Computed values

With r2SCAN+SOC, we obtain for CsHSe [P21/m] a harmonic average of the effective mass of holes over crystal directions of 1.010 m_e.

With HSE06, we obtain for rhombohedral perovskite potassium niobium oxide (remark: doubtful) a harmonic average of the effective mass of holes over crystal directions of 1.637 m_e.

With r2SCAN+rVV10, we obtain for Tl2SnF2Br3Cl [Cm, #8] a harmonic average of the effective mass of holes over crystal directions of 0.836 m_e and an alloy formation enthalpy from the C2/m parent compounds Tl2SnF2Cl4 and Tl2SnF2Br4 of 0.086 meV per atom.

With LDA, we obtain for ScAsS3 [P21/m, #11] a harmonic average of the effective mass of holes over crystal directions of 0.643 m_e.

Calculations on ZnTaNbN4 [Imma] with r2SCAN yield a harmonic average of the effective mass of holes over crystal directions of 0.275 m_e.

Calculations on K3Ba6BiSb2O3 [C2/m, #12] with r2SCAN yield a harmonic average of the effective mass of holes over crystal directions of 0.219 m_e and an alloy formation enthalpy from the P4/mmm parent compounds KBa2BiO and KBa2SbO of 0.280 meV per atom.

With r2SCAN, we obtain for RbCuMnTeS [C2221, #20] (remark: not the ground state; doubtful) a harmonic average of the effective mass of holes over crystal directions of 0.660 m_e.

Calculations on Ba2Sr4Te5S [P-1, #2] with HSE12s yield a harmonic average of the effective mass of holes over crystal directions of 0.412 m_e, a shear modulus (VRH average) of 21.52 GPa, a Hill-averaged Young's modulus of 53.53 GPa, a frequency of the highest optical mode at Γ in the computed cell of 184.0 cm^-1, an alloy formation enthalpy from the C2/c parent compounds BaSr2S3 and BaSr2Te3 of 26.96 meV per atom and a Poisson's ratio (Voigt–Reuss–Hill average) of 0.243.

With mBJ, we obtain for Ga10AlInSb8As4 [P1, #1] a harmonic average of the effective mass of holes over crystal directions of 0.129 m_e.

Calculations on a sheet of In2SSe2 [C2/m] (1 layer) with LDA yield a harmonic average of the effective mass of holes over crystal directions of 0.315 m_e.

Calculations on AlGa5Te6 [Cm, #8] with r2SCAN+rVV10 yield a harmonic average of the effective mass of holes over crystal directions of 0.239 m_e.

Calculations on In2Al4Te5Se [Cm, #8] with rev-vdW-DF2 yield a harmonic average of the effective mass of holes over crystal directions of 0.515 m_e.

With PBEsol, we obtain for RbZnP [P-6m2, #187] a harmonic average of the effective mass of holes over crystal directions of 0.241 m_e, a shear modulus (VRH average) of 26.85 GPa, a Hill-averaged Young's modulus of 65.71 GPa, a single-crystal elastic constant C11 of 112.1 GPa and a single-crystal elastic constant C12 of 32.84 GPa.

With PBEsol, we obtain for Ca2ZrSnS6 [P21/c, #14] a harmonic average of the effective mass of holes over crystal directions of 0.556 m_e, a shear modulus (VRH average) of 32.55 GPa, a Hill-averaged Young's modulus of 84.29 GPa, a Poisson's ratio (Voigt–Reuss–Hill average) of 0.295 and a longitudinal wave velocity of the polycrystalline aggregate of 5.498 km s⁻¹.

Calculations on Sn2ZrF8 [C2/m, #12] with r2SCAN+rVV10 yield a harmonic average of the effective mass of holes over crystal directions of 1.180 m_e.

Calculations on FrAgSnCl2F4 [C2, #5] with HSE06 (remark: doubtful) yield a harmonic average of the effective mass of holes over crystal directions of 5.693 m_e.

With r2SCAN+SOC, we obtain for Na2CdSTe [P3m1, #156] a harmonic average of the effective mass of holes over crystal directions of 0.317 m_e.

With BLYP, we obtain for Ba2ZnCdO2S2 [Cm] (remark: doubtful) a harmonic average of the effective mass of holes over crystal directions of 2.748 m_e.

With MS1, we obtain for an atomically thin sheet of NaCN4H3O [Pmma, #51] (1 layer thick) (remark: doubtful) a harmonic average of the effective mass of holes over crystal directions of 2.024 m_e.

Calculations on SrMg5SeS5 [P1, #1] with HSE06 yield a harmonic average of the effective mass of holes over crystal directions of 0.563 m_e and an alloy formation enthalpy from the C2/m parent compounds SrMg5Se6 and SrMg5S6 of 6.487 meV per atom.

Calculations on a sheet of HfS2 [R-3m] (2 layers) with r2SCAN+D3(BJ) yield a harmonic average of the effective mass of holes over crystal directions of 0.270 m_e.

With WC, we obtain for NaLa2TlSe2S2 [P2/m] a harmonic average of the effective mass of holes over crystal directions of 0.330 m_e, a shear modulus (VRH average) of 22.44 GPa, a Hill-averaged Young's modulus of 57.03 GPa, a Poisson's ratio (Voigt–Reuss–Hill average) of 0.271, a longitudinal wave velocity of the polycrystalline aggregate of 3.689 km s⁻¹ and a v_t (polycrystal) of 2.068 km s⁻¹.

Calculations on AgGaP2S6 [C2, #5] with r2SCAN+D3(BJ) yield a harmonic average of the effective mass of holes over crystal directions of 0.850 m_e.

Calculations on Na5LiBi2O8 [Cmmm, #65] with r2SCAN (remark: doubtful) yield a harmonic average of the effective mass of holes over crystal directions of 2.547 m_e.